Calculated properties

## BaSnPbO3 in Cc
DFT (r2SCAN) results
average electronic part of the relative permittivity: 5.172
n_avg (long-wavelength limit, mean over directions): 2.274

## ZnTe, +4.5% shear strain between [001] and [110]
DFT (PBEsol) results
remark: doubtful
average electronic part of the relative permittivity: 9.115
n_avg (long-wavelength limit, mean over directions): 3.019
measured: unstrained ZnTe (F-43m): electronic permittivity 7.4; unstrained ZnTe (zincblende, F-43m): refractive index 2.8 (at 1030 nm)

## SnAl4SiTe2 in I-4, on the lattice of Al4SnSiSe2
DFT (r2SCAN) results
remark: doubtful
average electronic part of the relative permittivity: 10.34
n_avg (long-wavelength limit, mean over directions): 3.215

## ZnCdMgO3 in Cm
DFT (PBEsol) results
remark: doubtful
average electronic part of the relative permittivity: 4.903
isotropic average of the lattice thermal conductivity tensor at 300 K: 16.03 W/(m·K)
κl,avg (300 K, no isotope scattering): 16.72 W/(m·K)
n_avg (long-wavelength limit, mean over directions): 2.214

## ZnSnSe2 in R3m
EV93 results
remark: doubtful
average electronic part of the relative permittivity: 7.885
n_avg (long-wavelength limit, mean over directions): 2.808

## AlInAg2Te4 in I-4
DFT (PBEsol) results
remark: doubtful
average electronic part of the relative permittivity: 10.74
isotropic average of the lattice thermal conductivity tensor at 300 K: 2.398 W/(m·K)
phonon thermal conductivity perpendicular to the c-axis at 300 K: 2.452 W/(m·K)
κL,c(300 K): 2.289 W/(m·K)
κl,avg (300 K, no isotope scattering): 2.408 W/(m·K)
n_avg (long-wavelength limit, mean over directions): 3.277

## CdBaOPo in P63mc
AM05 results
remark: doubtful: the k-mesh, or the interpolation on it, may be too coarse
average electronic part of the relative permittivity: 9.263

## Ba2NF in R-3m, at 8 GPa
DFT (r2SCAN) results
remark: doubtful
average electronic part of the relative permittivity: 5.139
n_avg (long-wavelength limit, mean over directions): 2.267